First-principles data

r²SCAN+SOC predicts that Ag2 S3 Sn1 Te1 Zn1 [Cm] (remark: The undoped crystal's own electrons and holes change the coefficient by 10 μV/K or more up to 10¹⁹ per cm³ at 600 K and up to 10²⁰ at 900 K, and the second set's often at heavier doping and lower temperature too. Those values, of which some even have their sign reversed, hang on the gap, and on giving electrons and holes the same relaxation time. r2SCAN usually makes a gap too narrow. HSE06 gives these bands a gap of 0.89 eV) has an undoped Seebeck coefficient along the best-conducting direction at 300 K of -90 μV K⁻¹.